Cd4HgTe5 (R3m) / PBEsol / softest optical mode frequency at q = 0 (negative if unstable): 18.56 cm⁻¹
ScVMo2 (P2/m), -1.5% biaxial strain in the (010) plane / PBEsol / softest optical mode frequency at q = 0 (negative if unstable): 130.5 cm⁻¹
BaCl2 (Pnma), on the lattice of BaBr2 / PBEsol / softest optical mode frequency at q = 0 (negative if unstable): 21.50 cm⁻¹ / average electronic part of the relative permittivity: 3.038 / isotropically averaged refractive index n(λ → ∞): 1.743; vs observed: unstrained BaCl2 (α, Pnma): refractive index 1.73 (at 589 nm)
Y2RhZn (P4/mmm) / MACE-MPA-0 (machine-learned potential) / softest optical mode frequency at q = 0 (negative if unstable): 80.72 cm⁻¹
Al2NP (R3m), -2% biaxial strain in the (0001) plane / PET-OMat-S+D3(BJ) (machine-learned potential) / softest optical mode frequency at q = 0 (negative if unstable): 196.8 cm⁻¹
Rb3Sb2Cl9 (P321), on the lattice of Cs3Sb2Cl9 / PBEsol / softest optical mode frequency at q = 0 (negative if unstable): -29.82 cm⁻¹ / average electronic part of the relative permittivity: 3.519 / isotropically averaged refractive index n(λ → ∞): 1.876 / refractive index difference n_e − n_o: -0.011
TlNaI2 (P4/mmm), on the lattice of TlInI2 / PBEsol / softest optical mode frequency at q = 0 (negative if unstable): 15.37 cm⁻¹
CuAlTi2O6 (R3) / r2SCAN+D3(BJ)-ATM / softest optical mode frequency at q = 0 (negative if unstable): 88.32 cm⁻¹